Simulation summary

When a V_{O}^{0} center (site 1 of 2) in rhombohedral Mg2FeTaO6 (R3, rhombohedral) (supercell of 40 atoms) is calculated with r²SCAN+rVV10 (remark: not the ground state), the net spin magnetization integrated over the cell is 18 μ_B and the maximum local spin moment is 3.921 μ_B.
When a Mn_{Ge} center (site 2 of 2) in trigonal germanium(IV) nitride (P31c, trigonal) (substituted fraction x = 1/12) is calculated with r2SCAN, the net spin magnetization integrated over the cell is 3 μ_B and the maximum local spin moment is 2.495 μ_B.